Calculated properties

Cs3RhF6 (Fm-3m) was studied in TM (remark: doubtful: it includes the strain energy of another functional's geometry), where its enthalpy of formation equals -2.46 eV/atom.

Within PET-OMat-S (machine-learned potential), InBi2Te4 (R-3m) (R-3m order with 20% unlike pairs) (remark: doubtful: it includes the strain energy of another functional's geometry) is found to have an enthalpy of formation of -0.21 eV/atom.